With r2SCAN+rVV10, we obtain for the reaction Ru(acac)2(CO)2 → C12H13O6Ru* + H* (by C-H scission; Ru(acac)2(CO)2 = bis(acetylacetonato)dicarbonylruthenium) on bare Ru(0001) surface (1.57 nm² of surface per supercell) a C–H separation at the saddle point for the bond that breaks of 1.40 Å, a lower bound on the imaginary frequency along the reaction coordinate at the transition state of 737 cm-1 and a ZPE contribution to the energy of the transition state measured from the separated reactants of -0.23 eV.